The Na-Ag pair (Na_Zn–Ag_Zn) in zincite (zinc(II) oxide) (charge 0, spin 1, about Cs symmetry, nucleus: O with 2 Zn at 1.95 Å, 1 Ag at 2.06 Å and 1 Na at 2.24 Å, 2.06 Å from the atom with the most spin) was studied in r2SCAN on HSE06 geometries, where its e²qQ/h for ¹⁷O equals -6.37 MHz and its integrated spin magnetization in the atom's Voronoi volume equals 0.359 electrons.
A Hf atom (bonded to 4 O, and to Ru of the surface) of intact adsorbed Hf(OEt)4 on bare Ru(0001) (coverage 0.63 per nm²) was studied in r2SCAN+rVV10, where its shortest Hf–O bond length equals 1.92 Å, its max. Hf-O bond distance equals 2.12 Å, its adsorbate–substrate bond distance d(Hf–Ru) equals 2.61 Å and its height h above the top non-H atom of the adsorbate-free slab equals 2.3 Å.
Within HSE06-D3(BJ)//r2SCAN+rVV10, the ligand transfer F* + AlCl(CH3)2 → CH3* + AlFCl(CH3), which hands CH3 to a top Al atom (originally bonded to 2 O and 2 F; already with 2 CH3 in place of as many F) on surface-fluorinated α-Al2O3(0001), 10.2 F nm⁻² (lateral cell area of 1.37 nm²) (remark: r2SCAN+rVV10 missed its lab check on barriers; a lower path may exist; the barrier may be largely the molecule's release from another site; the starting surface has a lower form) is found to have an activation barrier relative to the adsorbed state of 2.80 eV, a transition state energy with respect to the separated reactants of 1.19 eV and a reverse reaction barrier with the products still adsorbed of 0.39 eV.
Within binary-encounter-Bethe (BEB) theory on G0W0 levels//ωB97X-D3(BJ), gaseous ZnFCl (name: chlorofluorozinc) (remark: not checked against measurements) is found to have an electron-impact TICS at 200 eV of 6.30 Å², an electron-impact TICS at 500 eV of 4.18 Å² and an electron-impact TICS at 1000 eV of 2.71 Å².
the aqueous cleavage of the Si-F bond of Si(SiH3)3-F (a cluster model of silicon after a halogen's etch) by water (2 further explicit waters, in pure water, associative path) was studied in DLPNO-CCSD(T)/CBS//B3LYP-D4 plus ωB97M-V/SMD solvation (remark: this method missed its lab check; in ωB97M-V/SMD it lies below a neighboring minimum, so is no barrier from that side), where its relative Gibbs energy of TS2 (hydrogen transfer, 25 °C, separated reactants as zero) equals 89.2 kJ/mol.
AlH3(N(CH3)3) adsorbed on Al/Sc-terminated Al3Sc(111) precovered with 2.5 (MeCp) per nm² (simulation cell of 2.03 nm² in the surface plane) was studied in optB88-vdW//rev-vdW-DF2 (remark: the same calculation in rev-vdW-DF2 missed its lab check on clean surfaces; the surface itself rearranges; the layer rearranges into a higher form than its reference, and a lower one may exist; it may split as it lands; may include a further rebuilding of the surface), where its E_ads (negative if bound) equals -0.98 eV.
The Al primary knock-on atom (PKA) in aluminium fluoride (176-atom α-AlF3 supercell at 0 K, 6-fold F-coordinated recoil atom, v ∥ [1 -0.14 -0.86 -0.18], 22° to the nearest bond, b = 0.5 Å for the F atom 4.1 Å ahead, one trajectory, T_recoil = 56.3 eV) was studied in r2SCAN molecular dynamics, where its recoil atom kinetic energy after 35.99 fs equals 5.03 eV, its recoil atom kinetic energy after 54.38 fs equals 0.13 eV, its recoil atom kinetic energy after 81.07 fs equals 1.06 eV, its recoil atom kinetic energy after 122.58 fs equals 1.77 eV, its recoil atom kinetic energy after 181.69 fs equals 0.48 eV and its recoil atom kinetic energy after 271.8 fs equals 0.25 eV.
H_i in a-In-Al-O (In:Al = 2:1) was studied in hybrid DFT (HSE06) (remark: a learned potential made the glass; not checked against measurements), where its site-to-site standard deviation of the minimum single-hop proton migration barrier to another O, q = +1 equals 0.20 eV.
O_i near the a-HfO2/a-Al2O3 interface (1.7 Å deep in the a-Al2O3 layer measured from interface 1, with bonds to 2 Al and 1 Hf when charged +2, and to 3 Al when charged -2) was studied in hybrid DFT (HSE06) (remark: one site in one model; the defect moves or rebonds away from this site), where its net spin moment, q = +2 equals 0.00 μB, its distance from the O atom to its nearest bonded neighbor, Al, in the +2 charge state equals 1.806 Å and its IAO partial charge on O (charge state +2) equals -0.82 e.
A surface O atom (bonded to Ga, and to C of the adsorbate; 0.4 Å above the adsorbate-free surface's top heavy atom) beside intact adsorbed hexafluoroacetylacetone (enol) on bare β-Ga2O3 (010) surface (coverage = 0.73/nm2) was studied in r2SCAN+rVV10 (remark: the surface is metastable, as it has a lower form; at best metastable, as a reacted form is lower; a bond of the surface opens), where its O–Ga bond length equals 1.86 Å and its O–C(ads) bond length equals 1.38 Å.
the third transition state in the aqueous cleavage of the Si-H bond of SiH2(NH2)-H (a cluster model of hydrogen-rich nitride or polysilazane) by HF2⁻ (3 further explicit waters, etchant at 1 mol/L, associative path; at this point: Si-H breaks) was studied in ωB97M-V/SMD//B3LYP-D4, where its Wiberg index of the scissile Si–H bond to the leaving group equals 0.15, its IAO charge on the central Si atom equals 1.37 e and its charge of the departing H atom in the intrinsic atomic orbital basis equals -0.52 e.
A Zn atom (bonded to 5 O at 1.93 to 2.30 Å) in amorphous mixed oxide of indium, gallium and zinc in the atomic proportions 1:2:1 (non-defective cell, melt-quench realization 7) was studied in r2SCAN with semicore states (remark: such values missed their lab check; a learned potential made the glass), where its zinc-67 quadrupolar coupling C_Q equals 20.9 MHz.
carbon adatom on carbon-precovered rhodium (211) (5.6 × 10¹⁴ preadsorbed atoms/cm²) (simulation cell of 1.07 nm² in the surface plane) was studied in r2SCAN+rVV10//rev-vdW-DF2 (remark: the same calculation in rev-vdW-DF2 missed its lab check on clean surfaces; the layer has a lower arrangement that the search missed; the slab's lower magnetic state isn't used), where its energy of formation from CH4(g) and H2(g) equals 1.67 eV and its change in E_ads with respect to the pristine surface (positive = less strongly bound) equals 0.74 eV.
An O atom (in HO2; bonded to O, and to Hf of the surface) of reacted O3 (split into HO2 (with H from the slab, on Hf) and H2NO (with NH2 from the slab, with no bond to the surface)) on monoclinic HfO2(001) after amination, with bridge-bonded NH2 at 3.8 nm⁻² and bridge-bonded OH at 3.8 nm⁻² (coverage = 0.95/nm2) was studied in PBEsol ΔSCF on r2SCAN+rVV10 geometries (remark: not checked against measurements; the surface is metastable, as it has a lower form; other products may be lower), where its chemical shift ΔEb of the oxygen 1s binding energy relative to oxygen bonded to oxygen in O3 vapour equals -4.59 eV.
The Li-Zr pair (Li_i–Zr_Si) in alpha-quartz silicon dioxide (most favourable atomic arrangement for each defect charge) was studied in hybrid DFT (HSE06) (remark: the supercell may bias an open shell's anisotropy; it may have changed its form; not checked against measurements), where its CTL (+1/0) referenced to the valence band edge, -2% in-plane biaxial strain on (001) equals 6.117 eV and its CTL (+1/0) referenced to the valence band edge, +2% in-plane biaxial strain on (001) equals 5.615 eV.
Ti4 cluster adsorbed on the bare (100) surface of distorted cubic TaN (lowest-energy isomer identified, without surface reaction) was studied in r2SCAN+rVV10 (remark: this method missed its lab check; the intact adatom is only metastable; rests on an intact structure that is metastable against reacting with the surface; the slab's magnetism may be an artefact; a soft, vacancy-free slab, unlike the real crystal), where its binding energy per atom relative to isolated adatoms (positive = bound) equals 0.87 eV and its binding energy of one atom to the rest of the adsorbed cluster, relative to an isolated adatom (positive if bound) equals 1.80 eV.
La-doped tetragonal (P42/nmc) HfO2 with La on 12.5% of cation sites and compensating vacancies on 3.12% of O sites (Hf28La4O62 SQS supercell, one configuration, matched to the polar phase's (001) plane at +2% biaxial strain, own lowest-energy orientation) was studied in DFT (r2SCAN) (remark: not checked against measurements; the tetragonal cell is distorted, and is tetragonal only on average), where its pseudocubic short-axis length equals 5.095 Å, its pseudocubic lattice parameter bpc, with apc ≤ bpc ≤ cpc equals 5.209 Å and its longest pseudocubic lattice parameter equals 5.395 Å.
Within a mean-field microkinetic model on rev-vdW-DF2 (worse than guessing on published processes), thermal ALD W on W(110), pulse sequence W(CO)6 → O2 → H2 (doses: 10 Pa for 2 s then 100 Pa for 10 s then 100 Pa for 10 s, with 5 s purges) (remark: this model missed its lab check; the model has no sink for the precursor's carbon, so any that stays limits growth; no sign that the precursor is stable; saturation is unsure, as dense layers rebuild the surface; rests on which adsorbates are assumed to crowd each other; the precursor may go on decomposing, so the real window may end far lower; the film may be impure) is found to have a T_max of the ALD window (temperature scan from 50 to 400 °C) of 400 °C.
Within HSE06 on r2SCAN geometries, an In atom (neighbours O at 2.06, 2.10, 2.12, 2.18 and 2.23 Å; nearest metal Zn at 3.11 Å; 2.41 Å from the defect) at an O vacancy holding one H (charge 0; as H on metal; the missing O was bonded to 1 In and 3 Zn; nearest metals Zn at 2.0 Å, Zn at 2.3 Å, Zn at 2.3 Å, In at 2.4 Å and Zn at 2.7 Å) in In-Zn-O in the amorphous phase (In:Zn at. ratio 1:2) (remark: not checked against measurements; a learned potential made the glass; it may ionize in a larger cell; this method's Ga and In couplings were 30 to 70% too small in two measured radicals; the isotropic part lacks core polarization; this form is never the stable one in HSE06) is found to have an isotropic hyperfine parameter a for In-115 of 42.9 MHz, a smallest-magnitude eigenvalue of the In-115 hyperfine matrix of 37.6 MHz, a ¹¹⁵In hyperfine coupling tensor principal component (intermediate in magnitude) of 39.0 MHz and a ¹¹⁵In HFCC (largest-magnitude principal component) of 52.1 MHz.
Within r2SCAN ΔSCF on r2SCAN+rVV10 geometries, a Ta atom (in C10H31N5Ta; bonded to 5 N, and to O of the surface) of reacted Ta(NMe2)5 (turned into C10H31N5Ta (with H from the slab, on O)) on (001)-oriented anatase TiO2 after surface hydroxylation (4.7 × 10¹⁴ terminal OH groups/cm²) (coverage = 0.78/nm2) (remark: its lab check passed, but had no case like this; the real surface's full reconstruction is left out; its calibration, in a metal, may not carry over; other products may be lower; less sure for a transition metal in a compound) is found to have a Ta 4f7/2 BE (vs. E_vac of the adsorbate-free surface, one-point calibration to experiment) of 29.84 eV.
the reaction Al(CH3CH(CH2)CH3)3I* → Al(CH3CH(CH2)CH3)3* + I* on Al/Cu-terminated θ-CuAl2(101) was studied in RPBE//rev-vdW-DF2 (remark: this method puts whole depositions too far uphill), where its ΔE of reaction with adsorbates at infinite separation equals -0.11 eV.
Within r2SCAN+rVV10, a shorted capacitor of polar (Pca21) Hf0.5Zr0.5O2 (111) between Pt(111) electrodes (6 cation planes thick, ordered alloy, fcc Pt strained to fit the film, abrupt single-domain model, polarization counted from cubic fluorite, with Si in place of all the outermost cations at its top interface, polarized toward the top interface, at the interface that the polarization points toward) (remark: not checked against measurements; an electrode reconstructed; the film reconstructed here) is found to have an areal density of O(film)–Pt(electrode) contacts of 6.6 per nm², a d_min(O_film–Pt_electrode) of 2.10 Å, an avg. contact length, film O to electrode Pt of 2.14 Å, an areal density of Si(film)–Pt(electrode) contacts of 4.4 per nm², a d_min(Si_film–Pt_electrode) of 2.26 Å and an avg. contact length, film Si to electrode Pt of 2.27 Å.
The reaction H2S(g) → S(surface) + H2(g) on S adsorbed on clean Cu(100), coverage 15.8 nm⁻² (lateral cell area of 1.01 nm²) was studied in rev-vdW-DF2//r2SCAN+rVV10 (remark: r2SCAN+rVV10 missed its lab check; a rebuilt layer, which a real surface needn't reach), where its mean ΔE_rxn from zero up to this coverage equals -0.76 eV.
A vacancy of F in CaF2 in Fm-3m (net spin 0 μB at charge +1 and 1 μB at charge 0) was studied in HISS (remark: this method missed its lab check), where its (+/0) donor level above the valence band equals 8.58 eV and its (+/0) donor level below the conduction band equals 2.02 eV.